Computed values

At the SCAN level, Sb2GaP3 [R3] shows an average DOS within approximately ±0.4 eV of the Fermi level of 0.328 states/eV per atom.
At the HSE06 level, Zr5Nb3Pd2 [Amm2] (remark: doubtful: it relaxed to a cell whose proportions differ from the given one's by over 8%) shows an average DOS within approximately ±0.4 eV of the Fermi level of 0.728 states/eV per atom and an excess enthalpy over a mechanical mixture of Fmmm Nb4Pd and Fmmm Zr4Pd of 92.94 meV atom⁻¹.
According to HSE06, D022 tantalum trialuminide has an average DOS within approximately ±0.4 eV of the Fermi level of 0.125 states/eV per atom.
According to HSE06, AlB2-type ZrB2 [P6/mmm] has an average DOS within approximately ±0.4 eV of the Fermi level of 0.094 states/eV per atom.
At the PBEsol level, FeCoGa2 [C2/m] shows an average DOS within approximately ±0.4 eV of the Fermi level of 0.862 states/eV per atom, a spin polarization ratio near the Fermi energy of -21.41 % and a largest local spin magnetic moment μ_spin of 0.387 μ_B.
According to LDA, MoSSe [Pnma] has an average DOS within approximately ±0.4 eV of the Fermi level of 0.407 states/eV per atom.
At the optB86b-vdW level, V2MoW [Pmmm] shows an average DOS within approximately ±0.4 eV of the Fermi level of 0.938 states/eV per atom.
According to PBEsol, YLu3Zr2P6 [Amm2] (remark: doubtful: it relaxed to a cell whose proportions differ from the given one's by over 8%) has an average DOS within approximately ±0.4 eV of the Fermi level of 0.265 states/eV per atom, a G_H of 76.44 GPa, an isotropic Young's modulus in the Voigt–Reuss–Hill (VRH) scheme of 186.7 GPa, a highest Γ-point phonon frequency of the simulation cell of 351.0 cm⁻¹, an excess enthalpy over a mechanical mixture of I4/mmm Y2ZrP3 and I4/mmm Lu2ZrP3 of 3.374 meV atom⁻¹ and a Hill-averaged Poisson ratio of 0.221.
According to LDA, Nb3CN2 [Amm2] has an average DOS within approximately ±0.4 eV of the Fermi level of 0.288 states/eV per atom.
According to PBEsol, V5Zn [Cmmm] has an average DOS within approximately ±0.4 eV of the Fermi level of 1.144 states/eV per atom.
According to AM05, Mg2CdSc6In3 [C2/m] (-1.2% biaxial strain parallel to (100)) has an average DOS within approximately ±0.4 eV of the Fermi level of 0.921 states/eV per atom.
At the r2SCAN level, ZnAs2 [P-3m1] (remark: doubtful) shows an average DOS within approximately ±0.4 eV of the Fermi level of 0.381 states/eV per atom.
According to LDA, NbWMo4 [P-1] has an average DOS within approximately ±0.4 eV of the Fermi level of 0.541 states/eV per atom.
At the r2SCAN+SOC level, Ba2AgAuAsP [Cm] shows an average DOS within approximately ±0.4 eV of the Fermi level of 0.084 states/eV per atom.
At the OFR2 level, MgCuO2 [Cmme] shows an average DOS within approximately ±0.4 eV of the Fermi level of 0.270 states/eV per atom.
At the r2SCAN level, Ga2Al3S8 [C2/m] shows an average DOS within approximately ±0.4 eV of the Fermi level of 0.271 states/eV per atom.